Computed values

Fe5GdSi3 [P4/mmm]
functional: r2SCAN+rVV10
magnetic moment: 0.48 μB per atom

SnEr2I2 [R-3m]
functional: HSE06+D3
remark: 4f moments left out
magnetic moment: 0.00 μB per atom